Calculated properties

V₃O₇F [Pmmn], (011) surface / DFT (r2SCAN) / surface energy: 0.12 J/m2
TaSrN₂ [R3̄m], (0001) surface / DFT (r2SCAN) / surface energy: 1.13 J/m2
CdMg₃S₄ [Pm3̄m], (110) surface / DFT (r2SCAN) / surface energy: 0.66 J/m2
Cu3AlS4 [I-42m], (211) surface / DFT (r2SCAN) / surface energy: 0.68 J/m2
trifluorosulfonium tetrafluoroborate [Pnma], (001) surface / DFT (r2SCAN) / surface energy: 0.07 J/m2
Ba3BiN [P63/mmc], (10-11) surface / DFT (r2SCAN) (remark: may be polar) / surface energy: 0.51 J/m2
Pt5SeS4 [P42/m], (312) surface / DFT (r2SCAN) / surface energy: 1.07 J/m2
C40 tantalum disilicide, (213̄0) surface / r²SCAN+rVV10 / surface energy: 2.63 J/m2
Sc₂SiBSe [P6̄m2], (101̄3) surface / DFT (r2SCAN) / surface energy: 1.39 J/m2
InCu₂BSe₄ [I4̄], (100) surface / DFT (r2SCAN) / surface energy: 0.62 J/m2
1T-tin diselenide, (0001) surface / r²SCAN+rVV10 / surface energy: 0.14 J/m2
calcite-type indium borate, (101̄7) surface / DFT (r2SCAN) / surface energy: 1.20 J/m2
ZnCN2 [P42/mmc], (110) surface / r²SCAN+rVV10 / surface energy: 0.60 J/m2
Cd₂Hg₂GeS₆ [Cc], (201) surface / r²SCAN+rVV10 / surface energy: 0.51 J/m2
Mg₄P₆ON₁₂ [I4̄3m], (411) surface / DFT (r2SCAN) (remark: may be polar) / surface energy: 2.25 J/m2
MnMgNa₂F₆ [R3], (011̄2) surface / r²SCAN+U / surface energy: 0.69 J/m2
Ta₃Sr₂NaO₉ [P3̄c1], (0001) surface / DFT (r2SCAN) / surface energy: 1.43 J/m2
NbTi₃B₃O₁₃ [R3], (101̄0) surface / DFT (r2SCAN) / surface energy: 0.92 J/m2
ScAlBr6 [R3], (10-17) surface / r²SCAN+rVV10 / surface energy: 0.21 J/m2
BP [P63mc], (10-16) surface / r²SCAN+rVV10 / surface energy: 2.41 J/m2
SnPd₅Si [P4/mmm], (100) surface / DFT (r2SCAN) / surface energy: 1.55 J/m2
ScNdTe₂ [R3̄m], (101̄4) surface / DFT (r2SCAN) / surface energy: 0.33 J/m2
GeSi8As7 [P2/m], (101) surface / DFT (r2SCAN) / surface energy: 0.17 J/m2
pyrite-type lead dioxide [Pa3̄], (100) surface / DFT (r2SCAN) / surface energy: 1.07 J/m2